Computed values

Task: estimate the BEEF-vdW + harmonic transition-state theory on rescaled rev-vdW-DF2 geometries and vibrations result for outward diffusion of N at the Cu(100) surface (1.7 N atoms/nm², from its most stable site up to 2.15 Å deep to that on the surface).
Answer: log10 of the rate constant in s⁻¹ (200 °C) 12.4, log10 of the rate constant in s⁻¹ (300 °C) 12.5 and log10 of the rate constant in s⁻¹ (400 °C) 12.6

Q: What does r2SCAN+rVV10 with HSE06 band edges give for a W_Cd center in wurtzite CdS [P6₃mc] (remark: spin-orbit coupling matters here, and is left out; less sure for a partly filled d or f shell; a charge may not be stable; an unsure finite-size correction)?
A: The transition level above valence band (+3/+2) is 0.21 eV and the transition level below conduction band (+3/+2) is 2.02 eV.

Task: estimate the scalar-relativistic r2SCAN result for a free pair of neutral sodium and scandium atoms (lowest-energy electronic solution found).
Answer: highest occupied orbital energy (1.5 Å apart) -2.83 eV, highest occupied orbital energy (1.6 Å apart) -3.02 eV, highest occupied orbital energy (1.8 Å apart) -3.20 eV, highest occupied orbital energy (2 Å apart) -3.17 eV, highest occupied orbital energy (2.2 Å apart) -3.01 eV and highest occupied orbital energy (2.4 Å apart) -2.82 eV

Task: estimate the B2GP-PLYP-D3(BJ)//ωB97X-D3(BJ) result for the gas-phase dissociative electron attachment e⁻ + SbH2Et → SbHEt⁻ + H (remark: not checked against measurements).
Answer: thermochemical threshold energy at 0 K 1.65 eV